Simulation summary

r²SCAN run on Rb3SbF6 (R3), -1% biaxial strain in the (0001) plane finished: volume = 20 Å³/atom
PBEsol run on NbCo2Ag (Pm-3m, cubic) finished: transverse speed of sound in a polycrystal = 2.396 km/s, elastic Debye temperature = 337.6 K